{"compound": "wurtzite AlN with In on 33.3% of the cation sites", "system": "stress-free, one quasi-random Al32In16N48 cell, lowest unconstrained path found for polarization reversal in 48 formula units", "method": "LDA", "remark": "not checked against measurements", "energy barrier to polarisation reversal, ΔEb [meV per formula unit]": 98.7}
{"compound": "pair of bare Mo(110) and, as its reference, amorphous SiO2 with 4.1 OH/nm²", "system": "initial uptake of tricarbonyl(trimethylenemethane)ruthenium after the inhibitor ethanol (100 Pa; a full layer wherever it stays), under 10 Pa of precursor", "method": "transition-state theory on rev-vdW-DF2//r2SCAN+rVV10 (no better than guessing on published processes)", "remark": "this method missed its lab check on sticking probabilities; first steps on ideal surfaces, not a film's selectivity; one patch of a glass that a learned potential made; the reference surface relaxed to a lower form; the slab has a lower form; this approach missed its lab check on selectivity; uptake on Mo(110) is rough", "log10 of the uptake rate ratio of Mo(110) to SiO2 at 150 °C": -1.0}
{"compound": "Cu", "space_group": "Fm-3m", "system": "in shear on (110) along [1-10], other stresses relaxed", "method": "r²SCAN", "minimum phonon frequency over q-points commensurate with a small supercell at a shear strain of 12.2% (excluding acoustic modes at Γ, imaginary given as negative) [THz]": 2.38}
{"compound": "H_i in a-In-Zn-O (In:Zn = 1:3)", "system": "mean across sites", "method": "DD-PBE0 + transition-state theory with r2SCAN prefactors", "remark": "a learned potential made the glass; not checked against measurements; in r2SCAN it would probably ionise first at some sites; a larger cell would probably lower r2SCAN's barrier at some sites", "log10 rate constant (s⁻¹) at 100 °C for M–H → M′–H transfer over the lowest barrier, q = -1": 3.7, "log10 rate constant (s⁻¹) at 250 °C for M–H → M′–H transfer over the lowest barrier, q = -1": 6.4, "log10 rate constant (s⁻¹) at 400 °C for M–H → M′–H transfer over the lowest barrier, q = -1": 7.8}
{"compound": "clean W(110) surface", "system": "tetrakis(ethylmethylamido)hafnium adsorbed on a full inhibitor layer of ethanol (bound by EtOH → C2H5O* + ½ H2; 6.7 per nm²), 1.48 nm² supercell, gas pressure 10 Pa", "method": "transition-state theory on r2SCAN+rVV10", "remark": "not checked against measurements; with estimated vibrations", "log10(equilibrium coverage) of the molecularly adsorbed species at 250 °C, as a fraction of sites and with reactions neglected": -9.7}
{"compound": "dissociation of adsorbed CCHCHCHC into adsorbed CHCHC and CHC on the Al-terminated Al3Ti(110) surface", "method": "rev-vdW-DF2", "remark": "this method missed its lab check", "barrier height from the adsorbed reactant to the transition state [eV]": 1.22}
{"compound": "benzene adsorbed on bare Co(0001)", "system": "intact molecule, surface coverage 1.19 nm^-2", "method": "r2SCAN+rVV10", "min. d(C–Co), adsorbate C to surface Co [Å]": 2.01, "largest Δr(C–C) upon adsorption [Å]": 0.048, "maximum adsorption-induced C–H bond length change [Å]": 0.010}
{"compound": "Hf0.5Zr0.5O2 in the centrosymmetric orthorhombic Pbcn structure with aluminum substituting for 12.5% of the cations and fluorine for 6.25% of the anions", "system": "stress-free, Hf14Zr14Al4O60F4 SQS supercell, one configuration", "method": "r2SCAN+rVV10", "ECN of O": 3.0, "d_mean(O), bond length [Å]": 2.079, "ECN of F": 1.9, "d_mean(F), bond length [Å]": 2.014}
{"compound": "amorphous In2O3", "system": "In atom (bonded to 6 O; 2.78 Å from the defect) at interstitial H (charge +1; as a hydroxyl; nearest metals In at 2.6 Å, In at 2.8 Å, In at 2.9 Å, In at 3.2 Å and In at 3.3 Å)", "method": "HSE06 on r2SCAN geometries", "remark": "such values missed their lab check, which had only other elements; a learned potential made the glass", "QCC C_Q for In-115 [MHz]": -233}
{"compound": "wurtzite AlN with Mg on 8.33% of the cation sites and Sn on 8.33% of the cation sites", "system": "stress-free, one quasi-random Al40Mg4Sn4N48 cell, single domain", "method": "r2SCAN+rVV10", "clamped-ion contribution to the piezoelectric constant e33 [C/m2]": -0.40, "piezoelectric tensor component e33, internal-displacement contribution [C/m2]": 2.04, "clamped-ion elastic modulus C33 [GPa]": 444}
{"compound": "a-GaZnO (Ga:Zn = 5:1)", "system": "O atom (bonded to 3 Ga; 2.42 Å from the defect) at interstitial H (charge -1; as H on metal; nearest metals Ga at 1.7 Å, Ga at 2.0 Å, Ga at 2.2 Å, Ga at 2.7 Å and Ga at 2.9 Å)", "method": "r²SCAN", "remark": "not checked against measurements; a learned potential made the glass; usually not the lowest form at this charge; without the cell's charged background, about 0.2 eV higher per unit of positive charge; with the core hole its sign may differ", "initial-state O 1s core-level shift (CLS) from the mean O binding energy in the defect-free film [eV]": -0.71, "initial-state contribution to the O 1s binding energy shift, referenced to the same atom with no defect present [eV]": -0.29}
{"compound": "interstitial chlorine in amorphous indium gallium zinc oxide (In:Ga:Zn = 1:1:4)", "system": "site with chloride when q = -1, Cl–Zn bond lengths 2.38 and 2.83 Å, n-type limit with EF at the CBM, vs. 1/2 Cl2", "method": "HSE06 (relaxed in HSE06)", "remark": "a learned potential made the glass; not checked against measurements; one site in one model", "formation energy at charge -1 [eV]": -1.51}
{"compound": "one Cl atom replacing one O atom in amorphous In-Ga-Zn oxide (In:Ga:Zn atomic ratio 3:2:1)", "system": "host O site with Ga/Zn/In/In neighbours originally at 1.89/1.94/2.18/2.49 Å", "method": "HSE06 (relaxed in HSE06)", "remark": "a learned potential made the glass; not checked against measurements; one site in one model", "ΔE_rxn of O vacancy filling (½Cl2 reference, charge 0 → +1, EF = EC, negative when favored) [eV]": -1.85, "ΔE_rxn of O vacancy filling (½Cl2 reference, charge +2 → +1, EF = EC, negative when favored) [eV]": -2.00}
{"compound": "formation of cyclo[CCHCH2CHCHCHCH2CH]* and H* from cyclo[CH2CHCHCHCH2CHCHCH]* on the Rh(111) facet", "method": "optB88-vdW//rev-vdW-DF2", "remark": "not checked against measurements", "energy change of the surface reaction, each species adsorbed on its own [eV]": 0.13}
{"compound": "amorphous mixed oxide of indium, gallium and zinc in the atomic proportions 4:2:3", "system": "Zn atom (bonded to 4 O; 3.19 Å from the defect) at interstitial H (charge -1; as a hydroxyl; nearest metals Zn at 2.5 Å, In at 2.7 Å, In at 2.7 Å, In at 2.9 Å and Ga at 3.1 Å)", "method": "r²SCAN", "remark": "not checked against measurements; a learned potential made the glass; it may ionize in a larger cell; metals trap two of the electrons, and in HSE06 such forms are almost never as stable as charge +1; without the cell's charged background, about 0.2 eV higher per unit of positive charge; with the core hole its sign may differ", "initial-state Zn 1s core-level shift (CLS) from the mean Zn binding energy in the defect-free film [eV]": 0.03, "initial-state contribution to the Zn 1s binding energy shift, referenced to the same atom with no defect present [eV]": 0.09}
{"compound": "α-cristobalite SiO2(101) with 4.9 single silanols per nm²", "system": "reaction O-MoCl4* + AlMe3 → O-MoMeCl3* + AlMe2Cl (ligand swap with a co-reactant; following O-H* + MoCl5 → O-MoCl4* + HCl; the grafted Mo is bonded to one O of the surface), 1.63 nm² cell", "method": "HSE06-D3(BJ)//r2SCAN+rVV10 with a ωB97M-V cluster correction", "remark": "not checked against measurements", "net reaction energy including product desorption, from separated reactants to separated products [eV]": -0.92, "reaction energy from separated reactants to adsorbed products, before desorption [eV]": -1.15, "desorption energy of the gas-phase product [eV]": 0.23}